Task: estimate the DFT (LDA) result for tetragonal RbPbI2Br in P4/mmm, tetragonal (under 1.5 GPa) (remark: doubtful: it includes the strain energy of another functional's geometry).
Answer: enthalpy relative to the Pmmm structure 33.05 meV/atom